GGA-PBEsol predicts that rhombohedral Ba<sub>6</sub>Re<sub>2</sub>N<sub>6</sub>O in R-3 has a volume of 21.3 Å³/atom.

HSE06+D3(BJ) gives C10H10I2CdN6O2 in P-1 (remark: doubtful: it includes the strain energy of another functional's geometry) an energy of formation of -0.25 eV/atom.

optPBE-vdW predicts that orthorhombic palladium monogermanide has a density of states within about 0.2 eV of the Fermi level of 0.272 states/eV per atom.

r²SCAN gives tetragonal MoAu<sub>4</sub> in I4/m a density of 17.21 g/cm³, a mean distance to the nearest neighbour of 2.843 Å, a lattice constant a of 6.426 Å, a lattice constant c of 4.130 Å and a mean distance from the Au site to its 12 nearest neighbours of 2.893 Å.

GGA-PBEsol gives orthorhombic WMoO<sub>5</sub> in Pmma a volume of 11.9 Å³/atom.

rev-vdW-DF2 predicts that trigonal MoZrVS<sub>6</sub> in P3m1 has an energy of formation of -1.09 eV/atom.

SOGGA11 predicts that monoclinic Sr<sub>2</sub>ZrNbO<sub>6</sub> in C2/m has an energy of formation of -2.64 eV/atom.

HSE gives monoclinic La<sub>2</sub>CuP<sub>2</sub>O in C2/m ((001) in-plane biaxial strain of -0.5%) a calculated smallest direct gap of 0.462 eV.

HISS gives triclinic C<sub>18</sub>H<sub>10</sub>Cl<sub>2</sub>O<sub>2</sub>S<sub>2</sub> in P-1 (uniaxial strain ∥ [100]: -3.6%) (remark: doubtful) a mean electron mass of 6.37 m_e.

GGA-PBEsol gives Hf2IrPtCu2Al2 in Fmm2 an energy of formation of -0.63 eV/atom.

GGA-PBEsol predicts that 2H delafossite silver aluminum oxide ((11-20) in-plane biaxial strain of -1.2%) has an onset of strong absorption (10 per μm) of 2.833 eV, a reflectance at 589 nm of 21.59 %, a refractive index at 589 nm of 2.736, an extinction coefficient at 589 nm of 0.000, a refractive index at 193 nm of 0.896 and an extinction coefficient at 193 nm of 0.921.

GGA-PBEsol gives orthorhombic Na<sub>3</sub>NbS<sub>2</sub>Se<sub>2</sub> in Cmm2 an energy of formation of -0.96 eV/atom.

r²SCAN gives orthorhombic MgZnSn<sub>2</sub>As<sub>4</sub> in Fmm2 a density of 4.935 g/cm³ and a mean distance to the nearest neighbour of 2.520 Å.

DSH gives monoclinic C<sub>20</sub>H<sub>12</sub>Br<sub>2</sub>N<sub>4</sub>O<sub>4</sub> in Cc a calculated smallest direct gap of 3.596 eV.

MACE-MPA-0+D3(BJ) (machine-learned potential) gives Na2TlNbO4 in I-42m (+2% biaxial strain in the (110) plane, other dimensions held) an energy relative to the unstrained cell of 3.296 meV/atom and a mean in-plane stress, positive in tension of 1.500 GPa.

PET-OMAD-S (machine-learned potential) gives Cu2B2S3Se in P1 (C2 order with 50% unlike pairs) a volume of 14.4 Å³/atom.

r²SCAN gives FrKNaSb in P-3m1 an elastic Debye temperature of 130.0 K.

r²SCAN predicts that chalcopyrite copper aluminum telluride (uniaxial strain ∥ [001]: -2.25%) has a volume of 27.2 Å³/atom.

HLE16 gives orthorhombic Cu<sub>2</sub>CoI<sub>4</sub> in Fmm2 ((001) in-plane biaxial strain of +2.25%) an onset of strong absorption (10 per μm) of 1.197 eV, a reflectance at 589 nm of 12.01 %, a refractive index at 589 nm of 1.786, an extinction coefficient at 589 nm of 0.598, a refractive index at 193 nm of 2.173 and an extinction coefficient at 193 nm of 0.686.

r²SCAN predicts that cubic nickel germanide in P2<sub>1</sub>3 (uniaxial ε_[111] = +2%, ε<sub>⊥</sub> = 0) has a mean distance to the nearest neighbour of 2.433 Å, a shortest distance from Ni to its first shell of neighbours of 2.426 Å and a longest distance from Ni to its first shell of neighbours of 2.926 Å.

HSEsol predicts that Sc2Rh4ZnAl in R-3m has a density of states within about 0.2 eV of the Fermi level of 0.253 states/eV per atom.

SevenNet-0 (machine-learned potential) predicts that trigonal CdHg<sub>3</sub>Zn<sub>4</sub>Se<sub>8</sub> in P3m1 has an elastic constant C44 of 11.82 GPa, a Poisson's ratio (Hill average) of 0.365, a longitudinal speed of sound in a polycrystal of 3.283 km/s, a transverse speed of sound in a polycrystal of 1.513 km/s and an elastic Debye temperature of 169.2 K.

r²SCAN predicts that Ru4IrPdGe2 in P-4m2 (remark: doubtful: it includes the strain energy of another functional's geometry) has an energy of formation of 0.00 eV/atom.

r²SCAN predicts that tetragonal dihafnium nitride in I4<sub>1</sub>/amd (uniaxial strain ∥ [110]: +2.4%) has a density of states within about 0.2 eV of the Fermi level of 0.421 states/eV per atom and a uniaxial stress, positive in tension of 5.348 GPa.